Si$_2$CGe (space group Cm), Si$_\text{C}$[0], (10$\bar{1}$0) biaxial strain ε = +2% (indexed on the ordered crystal's axes), 32 atoms per cell; DFT (PBE); average outward relaxation of the first-neighbor shell around the defect 0.331 Å; largest displacement of a host atom 0.445 Å
B$_3$P$_2$Sb (space group P3m1), Sb$_\text{i}$[0], 24 atoms per supercell, pure elements as reference; DFT-LDA (remark: doubtful: it includes the strain energy of another functional's geometry); ΔE$_f$ 6.3 eV